First-principles data

rock-salt CTa (space group Fm-3m) by HSE06 hybrid DFT -> density of states within about 0.2 eV of the Fermi level 0.258 states/eV per atom, mean Fermi velocity 11.70 10⁵ m/s
rhombohedral GaN2Ti (space group R3m) by rev-vdW-DF2 -> density of states within about 0.2 eV of the Fermi level 0.360 states/eV per atom